Relaxed structures from a DFT study of N on Ge's site next to a vacancy of Ge in Ge (Fd-3m); at the measured lattice

They can include metastable forms, forms that only their symmetry keeps from distorting, and reference structures, such as a clean host or a free molecule. Many lattices were held, and may come from another functional. Learned potentials proposed many of the starting structures, and made any amorphous part.

A supercell with the defect (62 Ge and 1 N atoms, charge -3), relaxed in r2SCAN:
63
Lattice="-11.3141 0.0001 0 -0.0001 11.3155 0 0 0 -11.3156" pbc="T T T"
Ge -1.961 9.355 -10.918
Ge -4.982 0.698 -10.61
Ge -7.871 3.444 -10.592
Ge -10.616 6.333 -10.61
Ge -4.959 6.355 -10.622
Ge -2.066 3.48 -10.542
Ge -7.834 9.249 -10.542
Ge -0.398 1.981 -9.473
Ge -9.333 10.918 -9.473
Ge -0.633 7.914 -9.301
Ge -3.401 10.682 -9.301
Ge -6.357 2.139 -9.159
Ge -9.175 4.957 -9.159
Ge -3.516 4.955 -9.218
Ge -6.359 7.799 -9.218
Ge -1.983 0.831 -7.898
Ge -2.087 6.424 -7.852
Ge -4.891 9.228 -7.852
Ge -10.483 9.332 -7.898
Ge -7.813 0.676 -7.811
Ge -10.639 3.502 -7.81
Ge -4.917 3.548 -7.761
Ge -7.767 6.398 -7.761
Ge -9.168 2.146 -6.373
Ge -3.49 2.091 -6.387
Ge -6.374 4.941 -6.354
Ge -0.684 4.969 -6.37
Ge -9.224 7.825 -6.387
Ge -3.527 7.788 -6.405
Ge -6.346 10.631 -6.37
Ge -0.677 10.638 -6.44
Ge -10.595 0.719 -4.961
Ge -4.951 6.364 -4.963
Ge -2.105 9.21 -5.009
Ge -4.931 0.729 -4.93
Ge -7.778 3.536 -4.901
Ge -2.106 3.489 -4.912
Ge -10.585 6.384 -4.93
Ge -7.826 9.209 -4.912
Ge -6.409 2.061 -3.476
Ge -9.253 4.906 -3.476
Ge -3.559 4.913 -3.534
Ge -6.402 7.756 -3.534
Ge -0.737 7.798 -3.538
Ge -3.517 10.578 -3.538
Ge -0.661 2.057 -3.434
Ge -9.258 10.654 -3.434
Ge -4.929 3.463 -2.096
Ge -2.137 6.342 -2.143
Ge -7.851 6.386 -2.096
Ge -4.973 9.178 -2.143
Ge -1.974 0.407 -1.98
Ge -7.899 0.788 -1.966
Ge -10.526 3.416 -1.966
Ge -10.908 9.341 -1.98
N -0.991 10.324 -1.02
Ge -3.441 2.027 -0.66
Ge -6.416 4.899 -0.67
Ge -0.725 4.913 -0.726
Ge -3.525 7.79 -0.737
Ge -9.287 7.874 -0.66
Ge -6.402 10.59 -0.726
Ge -9.519 1.796 -0.246

A supercell with the defect (62 Ge and 1 N atoms, charge -3), relaxed in HSE06:
63
Lattice="-11.3141 0.0001 0 -0.0001 11.3155 0 0 0 -11.3156" pbc="T T T"
Ge -1.957 9.358 -10.925
Ge -4.979 0.702 -10.609
Ge -7.867 3.448 -10.598
Ge -10.612 6.336 -10.609
Ge -4.957 6.358 -10.621
Ge -2.057 3.477 -10.536
Ge -7.838 9.258 -10.536
Ge -0.385 1.972 -9.471
Ge -9.343 10.93 -9.471
Ge -0.633 7.917 -9.303
Ge -3.398 10.682 -9.303
Ge -6.36 2.139 -9.161
Ge -9.175 4.955 -9.161
Ge -3.515 4.953 -9.219
Ge -6.361 7.8 -9.219
Ge -1.982 0.832 -7.896
Ge -2.087 6.426 -7.855
Ge -4.889 9.228 -7.855
Ge -10.482 9.333 -7.896
Ge -7.813 0.676 -7.807
Ge -10.638 3.501 -7.807
Ge -4.918 3.547 -7.763
Ge -7.768 6.397 -7.763
Ge -9.167 2.147 -6.369
Ge -3.491 2.091 -6.387
Ge -6.372 4.943 -6.355
Ge -0.691 4.965 -6.371
Ge -9.223 7.824 -6.387
Ge -3.53 7.785 -6.407
Ge -6.35 10.624 -6.371
Ge -0.681 10.634 -6.439
Ge -10.598 0.716 -4.962
Ge -4.95 6.365 -4.959
Ge -2.11 9.205 -5.009
Ge -4.935 0.725 -4.934
Ge -7.777 3.538 -4.899
Ge -2.108 3.484 -4.908
Ge -10.589 6.38 -4.934
Ge -7.831 9.207 -4.908
Ge -6.407 2.06 -3.477
Ge -9.254 4.907 -3.477
Ge -3.554 4.915 -3.532
Ge -6.4 7.761 -3.532
Ge -0.736 7.796 -3.539
Ge -3.519 10.579 -3.539
Ge -0.662 2.052 -3.433
Ge -9.263 10.653 -3.433
Ge -4.927 3.462 -2.098
Ge -2.133 6.341 -2.138
Ge -7.852 6.388 -2.098
Ge -4.973 9.182 -2.138
Ge -1.972 0.4 -1.978
Ge -7.9 0.789 -1.968
Ge -10.525 3.415 -1.968
Ge -10.914 9.343 -1.978
N -1.002 10.314 -1.03
Ge -3.435 2.029 -0.659
Ge -6.412 4.902 -0.675
Ge -0.719 4.913 -0.722
Ge -3.524 7.791 -0.736
Ge -9.286 7.88 -0.659
Ge -6.402 10.596 -0.722
Ge -9.516 1.798 -0.25

A supercell with the defect (62 Ge and 1 N atoms, charge -3), relaxed in PBEsol:
63
Lattice="-11.3141 0.0001 0 -0.0001 11.3155 0 0 0 -11.3156" pbc="T T T"
Ge -1.953 9.362 -10.926
Ge -4.985 0.698 -10.613
Ge -7.882 3.433 -10.585
Ge -10.616 6.33 -10.613
Ge -4.966 6.349 -10.628
Ge -2.054 3.47 -10.536
Ge -7.845 9.261 -10.536
Ge -0.358 1.974 -9.49
Ge -9.34 10.957 -9.49
Ge -0.623 7.926 -9.309
Ge -3.389 10.692 -9.309
Ge -6.355 2.137 -9.157
Ge -9.177 4.96 -9.157
Ge -3.514 4.955 -9.222
Ge -6.36 7.801 -9.222
Ge -1.966 0.844 -7.91
Ge -2.083 6.433 -7.863
Ge -4.882 9.232 -7.863
Ge -10.47 9.349 -7.91
Ge -7.819 0.681 -7.805
Ge -10.634 3.496 -7.805
Ge -4.912 3.548 -7.762
Ge -7.766 6.403 -7.762
Ge -9.165 2.15 -6.361
Ge -3.483 2.092 -6.39
Ge -6.374 4.94 -6.356
Ge -0.693 4.966 -6.376
Ge -9.223 7.832 -6.39
Ge -3.528 7.787 -6.409
Ge -6.349 10.623 -6.376
Ge -0.679 10.636 -6.447
Ge -10.6 0.714 -4.962
Ge -4.95 6.364 -4.965
Ge -2.107 9.209 -5.012
Ge -4.939 0.729 -4.938
Ge -7.774 3.54 -4.889
Ge -2.108 3.487 -4.906
Ge -10.585 6.376 -4.938
Ge -7.828 9.207 -4.906
Ge -6.416 2.05 -3.468
Ge -9.264 4.899 -3.468
Ge -3.561 4.914 -3.53
Ge -6.401 7.754 -3.53
Ge -0.734 7.793 -3.544
Ge -3.522 10.582 -3.544
Ge -0.661 2.054 -3.432
Ge -9.26 10.654 -3.432
Ge -4.929 3.456 -2.095
Ge -2.135 6.344 -2.14
Ge -7.858 6.386 -2.096
Ge -4.971 9.181 -2.14
Ge -1.976 0.403 -1.981
Ge -10.911 9.339 -1.981
Ge -7.922 0.794 -1.948
Ge -10.52 3.393 -1.948
N -0.989 10.326 -1.028
Ge -3.435 2.027 -0.657
Ge -6.427 4.888 -0.672
Ge -0.722 4.907 -0.729
Ge -3.524 7.791 -0.732
Ge -9.287 7.88 -0.657
Ge -6.408 10.593 -0.729
Ge -9.548 1.766 -0.193

A supercell with the defect (62 Ge and 1 N atoms, charge -3), relaxed in RPBE:
63
Lattice="-11.3141 0.0001 0 -0.0001 11.3155 0 0 0 -11.3156" pbc="T T T"
Ge -1.945 9.37 -10.91
Ge -4.987 0.696 -10.611
Ge -7.892 3.423 -10.598
Ge -10.618 6.328 -10.611
Ge -4.967 6.348 -10.632
Ge -2.05 3.465 -10.533
Ge -7.849 9.265 -10.533
Ge -0.353 1.945 -9.511
Ge -9.37 10.963 -9.512
Ge -0.624 7.924 -9.3
Ge -3.391 10.692 -9.3
Ge -6.362 2.136 -9.157
Ge -9.179 4.952 -9.157
Ge -3.514 4.952 -9.222
Ge -6.363 7.801 -9.222
Ge -1.963 0.849 -7.91
Ge -2.083 6.432 -7.863
Ge -4.883 9.232 -7.863
Ge -10.465 9.352 -7.91
Ge -7.832 0.667 -7.819
Ge -10.648 3.483 -7.818
Ge -4.916 3.548 -7.763
Ge -7.767 6.399 -7.763
Ge -9.168 2.146 -6.368
Ge -3.483 2.093 -6.39
Ge -6.375 4.94 -6.355
Ge -0.697 4.96 -6.381
Ge -9.222 7.832 -6.39
Ge -3.53 7.785 -6.409
Ge -6.355 10.618 -6.381
Ge -0.681 10.634 -6.448
Ge -10.602 0.713 -4.963
Ge -4.95 6.365 -4.963
Ge -2.107 9.209 -5.012
Ge -4.94 0.726 -4.942
Ge -7.777 3.538 -4.893
Ge -2.107 3.488 -4.904
Ge -10.588 6.375 -4.942
Ge -7.826 9.208 -4.904
Ge -6.416 2.049 -3.47
Ge -9.265 4.898 -3.47
Ge -3.559 4.917 -3.528
Ge -6.397 7.756 -3.528
Ge -0.728 7.799 -3.54
Ge -3.516 10.587 -3.54
Ge -0.659 2.059 -3.432
Ge -9.255 10.656 -3.432
Ge -4.929 3.456 -2.097
Ge -2.131 6.348 -2.139
Ge -7.858 6.386 -2.097
Ge -4.967 9.184 -2.138
Ge -1.968 0.42 -1.976
Ge -10.894 9.347 -1.976
Ge -7.923 0.801 -1.946
Ge -10.513 3.391 -1.946
N -0.943 10.372 -0.984
Ge -3.438 2.029 -0.657
Ge -6.432 4.883 -0.677
Ge -0.723 4.904 -0.73
Ge -3.518 7.797 -0.724
Ge -9.285 7.877 -0.657
Ge -6.411 10.593 -0.73
Ge -9.567 1.748 -0.195
